At the r2SCAN level, PaSc2Co2 [Immm] shows a Co quadrupolar coupling constant CQ (absolute value) of 46.7 MHz and a position of the highest-frequency peak in the cobalt NQR spectrum of 9.00 MHz.